Computed values

| Formula | Space group | Case | Method | Remark | Result |
|---|---|---|---|---|---|
| Rh(CH2CHCH2)(CO) adsorbed on Si-terminated MnP-type RhSi(011) (axes b < a < c) precovered with 6.3 Cl per nm² | - | 1.58 nm² cell | rev-vdW-DF2 | this method missed its lab check on clean surfaces | formation energy (against Rh(s), CH4(g), H2O(g) and H2(g)) 3.58 eV |
| β-Si3N4(0001) with 6.0 Si-H and 6.0 NH per nm² | - | Hf atom (bonded to H and 4 Cl) of intact adsorbed HfCl4, adsorbed at a surface density of 0.67 × 10¹⁴ per cm² | PBEsol ΔSCF on r²SCAN+rVV10 geometries | not checked against measurements; less sure, as electrons probably drifted into a level that the hole pulls down; less sure for a transition metal in a compound | core-level Hf 4f7/2 binding-energy shift (relative to Hf bonded to 4 Cl in gaseous HfCl4) -1.66 eV |
| •As≡Ga3 dangling bond with an added H, near the interface of HfO2 on GaAs(110) | - | 1.1 Å into GaAs from interface 2, the lower-side (110) GaAs–HfO2 interface | HISS | one site in one model; a lower structure may be missing; not checked against measurements | passivation reaction energy (negative if exothermic) exchanging atoms with H2 molecules (Fermi level at mid-gap of GaAs) -0.33 eV |
| bare Mo(110) | - | band of the C-C stretch of CH bonded to two C and Mo (mixed with the bend of CH bonded to two C and two Mo; the highest in wavenumber of 3 such; 2 modes per cell) at the reacting site after the step aniline → NHPh* + H* (aniline dissociates at a bond to H), 1.1 nm² cell | rev-vdW-DF2 | such values missed their lab check in r2SCAN+rVV10; the product may have lower forms | harmonic wavenumber (intensity-weighted mean) 1393 cm-1 |
| amorphous In-Ga-Zn oxide (In:Ga:Zn = 2:3:1) | - | O atom (bonded to 2 In and 1 Ga; 3.13 Å from the defect) at an O vacancy (charge 0; the missing O was bonded to 1 In and 2 Ga; nearest metals Ga at 1.6 Å, In at 1.7 Å, Ga at 2.8 Å, Ga at 3.2 Å and Ga at 3.6 Å) | r2SCAN | not checked against measurements; a learned potential made the glass; includes a lasting rearrangement of the glass; with the core hole its sign may differ | initial-state O 1s binding-energy shift (relative to its element's mean in the defect-free film) -0.32 eV; initial-state O 1s binding-energy shift (relative to the same atom without the defect) 0.04 eV |
| monoclinic O2Zr | P21/c | tantalum at an interstitial site (Ta_i) | HSE06 | - | distance from the Ta atom to its nearest neighbour, O (charge -1) 2.06 Å |
| alpha-Al2O3 | - | magnesium-yttrium pair (MgAl–YAl), charge +2, spin 3/2, about C1 symmetry, nucleus: O with 3 Al at 1.90 to 1.95 Å, 1 O at 2.18 Å and 1 Mg at 2.41 Å, 2.79 Å from the atom with the most spin | HSE06 | - | net p spin on the atom (in its PAW sphere) 0.529 electrons |
| Ir(111), with a quarter layer of O in fcc hollows (2×2) | - | band of the antisymmetric Ru-C stretch of CH bonded to two C and Ru (mixed with the skeletal bend at Ru bonded to 10 C; skeletal bend at C bonded to three C and Ru; the higher in wavenumber of 2 such; one mode per cell) at the reacting site after the step Ru(EtCp)2 → C14H17Ru* + H* (Ru(EtCp)2 dissociates at a C-H bond of an ethyl's CH3), 1.0 nm² per periodic cell | PBEsol | the product may have lower forms | mean length of the stretching bonds 2.177 Å |